{"compound": "Ga5SbAs4", "space_group": "R3m", "method": "PET-OMat-S (machine-learned potential)", "lowest optical phonon at the zone centre (negative if imaginary) [cm⁻¹]": 38.10}